First-principles data

CaTaIr2Al [I-4m2] / DFT (r2SCAN) / ρ(300 K): 43.7 micro-ohm cm
ZrTiBSe [R3m, rhombohedral] / DFT (r2SCAN) / ρ(300 K): 40.8 micro-ohm cm